At the TASK level, trigonal YLuAl2O6 (space group P-3m1) (uniaxially strained by +2% along [1-100]) shows an average electron effective mass of 0.44 m0.
According to DFT (LDA), a sheet of ScSb3Se4Te2 (uniaxial strain of +3% in the sheet plane, transverse to the shortest primitive vector, no Poisson relaxation) has an average electron effective mass of 0.19 m0.
At the DFT-r2SCAN level, tetragonal BaTiPb2O6 (space group P4mm) shows an average electron effective mass of 0.25 m0.
At the DFT-PBEsol level, orthorhombic CaZnO2 (space group Pmmn) ((001) in-plane biaxial strain of -2.4%) shows an average electron effective mass of 0.31 m0.
At the DFT-PBEsol level, monoclinic Mg6Te5Se (space group C2/m) (under +1.2% shear between [001] and [010]) (remark: doubtful) shows an average electron effective mass of 0.22 m0.
At the AM05 level, cubic monocalcium silicate perovskite (space group Pm-3m) (at p = 9 GPa) shows an average electron effective mass of 0.41 m0.
According to TPSS, triclinic Cd2Mn2SSe3 (space group P1) (uniaxially strained by -1.2% along [001]) has an average electron effective mass of 0.20 m0.
According to DFT-PBEsol, triclinic MgCdGe2As4 (space group P1) (remark: doubtful: the gap is so narrow that the bands may be inverted) has an average electron effective mass of 0.03 m0.
According to DFT-r2SCAN, monoclinic Ag2MgSnSe2Te2 (space group C2) has an average electron effective mass of 0.09 m0.
According to r2SCAN+rVV10, alpha-tungsten(VI) chloride (remark: doubtful) has an average electron effective mass of 1.03 m0.
According to DFT-PBEsol, rhombohedral Ba2MgN6Ge6O6 (space group R-3) has an average electron effective mass of 0.36 m0.
According to DFT-r2SCAN, trigonal Bi2CN2O2 (space group P-3m1) has an average electron effective mass of 0.67 m0.